Simulation summary

A substitutional zinc impurity at the aluminum site paired with hydrogen at an interstitial site in alpha-alumina (R-3c) (μ_tot(q = 0) = 0 μB, μ_tot(q = -1) = 1 μB, q = -1 in a metastable atomic configuration) was studied in HISS (remark: one charge is never the lowest (negative U)), where its mass-weighted structural difference ΔQ = (Σ m_i ΔR_i²)^½ between charge states 0 and -1 equals 2.69 amu^½ Å and its maximum displacement of any atom between the q = 0 and q = -1 geometries equals 1.07 Å.

Within HISS, a substitutional nitrogen impurity at the carbon site paired with a carbon vacancy in 4H-silicon carbide (P6_3mc) (first defect on the hexagonal (h) and second on the cubic (k) C site, net magnetic moment 1 μB when the charge is 0 and 0 μB when it is -1) is found to have a mass-weighted structural difference ΔQ = (Σ m_i ΔR_i²)^½ between charge states 0 and -1 of 1.32 amu^½ Å and a maximum displacement of any atom between the q = 0 and q = -1 geometries of 0.20 Å.

Aluminum on a lattice site paired with selenium on a lattice site in diamond cubic silicon (total spin moment of 0 μB in the +1 charge state and 1 μB in the 0 charge state) was studied in HISS, where its mass-weighted structural difference ΔQ = (Σ m_i ΔR_i²)^½ between charge states +1 and 0 equals 0.87 amu^½ Å and its maximum displacement of any atom between the q = +1 and q = 0 geometries equals 0.07 Å.

Within DD-r2SCAN, Ba on Hf's site next to interstitial H in monoclinic HfO2 (P21/c) (net spin 0 μB at charge +1 and 1 μB at charge 0) (remark: one charge is never the lowest (negative U)) is found to have a mass-weighted structural difference ΔQ = (Σ m_i ΔR_i²)^½ between charge states +1 and 0 of 4.62 amu^½ Å and a maximum displacement of any atom between the q = +1 and q = 0 geometries of 0.44 Å.

Within HISS, a substitutional aluminum impurity at the silicon site paired with a substitutional zirconium impurity at the silicon site in α-quartz silica (P3_221) (μ_tot(q = +1) = 2 μB, μ_tot(q = 0) = 1 μB, q = +1 in a metastable atomic configuration) (remark: the same atoms are lower as another defect) is found to have a mass-weighted structural difference ΔQ = (Σ m_i ΔR_i²)^½ between charge states +1 and 0 of 3.77 amu^½ Å and a maximum displacement of any atom between the q = +1 and q = 0 geometries of 0.43 Å.